DFT results

At the LDA level, a sheet of PbSnSe3 [P3m1] (2 layers) shows a density of states within about 0.2 eV of the Fermi level of 0.290 states/eV per atom. According to vdW-DF2, the point defect Se_S in hexagonal HfSTe [P-6m2] (on 1 of 8 sublattice sites) has a density of states within about 0.4 eV of the Fermi level of 0.536 states/eV per atom.